DFT results

| Compound | Space group | System | Method | Calculated E_gap [eV] | experiment |
|---|---|---|---|---|---|
| Ba2Pb4HfO8 | I4/mmm | at 3 GPa | vdW-DF-cx | 1.00 | - |
| YLuAu6 | Pmm2 | +0.75% uniaxial strain along [001] | r2SCAN meta-GGA | 0.00 | - |
| In6NSb2PAs2 | Cm | +1.2% biaxial strain in the (001) plane | HSE06 hybrid DFT | 0.00 | - |
| Rb2MoOCl5 | I4mm | - | HSE06 hybrid DFT | 2.67 | - |
| Cs3Au2I | P4/mmm | - | SCAN | 2.21 | - |
| Sr2AuZn2Sb3 | P63/mmc | at 0.5 GPa | BEEF-vdW | 0.00 | - |
| MnAg3 | Pm-3m | on the lattice of MnPt3 | DFT (PBEsol) | 0.00 | - |
| Mg3BN3 | P4/mmm | +1.5% uniaxial strain along [001], other dimensions held | HSE12s | 1.50 | - |
| PtSe2O8 | C2/m | on the lattice of PtS2O8 | DFT-LDA | 1.61 | - |
| Bi2Te3 | P-3m1 | +2% biaxial strain in the (0001) plane, other dimensions held | HSE06+D3 | 1.04 | unstrained Bi2Te3 (R-3m): band gap = 0.13 eV (298 K) |
| Ta2AuNiCu2In2 | P-4m2 | - | HSE12s+SOC | 0.00 | - |
| C14H4S12 | P-1 | - | evGW@r2SCAN | 3.15 | - |
| NiAu | R-3m | on the lattice of PdAu | DFT-LDA | 0.00 | - |
| LiNbIrAl | F-43m | - | HISS | 0.96 | - |
| PbRuO3 | Pnma | at 2 GPa | DFT (PBEsol) | 0.00 | - |
| CdZn5SSe5 | P3m1 | -2.4% uniaxial strain along [11-20] | DFT-LDA | 1.08 | - |
| Y2MnS4 | Fd-3m | - | HSE06 hybrid DFT | 1.94 | - |
| Fe2Co3Pt2Ni | Pmm2 | - | PBEsol+DMFT | 0.00 | - |
| TiRhCoIn | I-4m2 | - | HSE06 hybrid DFT | 0.00 | - |
| Na2Pt4SeS5 | Cm | - | DFT (PBEsol) | 0.82 | - |
| AlBN2 | P3m1 | -0.75% biaxial strain in the (0001) plane | PBE0 | 6.12 | - |
| ScIn3C3 | P63/mmc | on the lattice of ScGa3C3 | r2SCAN+rVV10 | 0.86 | - |
| C6H8I4Hg2N2 | P-1 | - | DD-RSH-CAM | 4.50 | - |
| CuWO3F2 | P21/m | at 16 GPa | r2SCAN meta-GGA | 1.38 | - |